r²SCAN+rVV10 predicts that O2/hydroxylated m-HfO2(001), bridging OH density 7.6 nm⁻² (coverage 0.95 per nm², intact) has a shortest bond from adsorbate O to surface Hf of 3.01 Å, a smallest H-acceptor separation among surface-donated O-H···O hydrogen bonds of 2.29 Å and a largest change in O–O bond distance upon adsorption of 0.001 Å.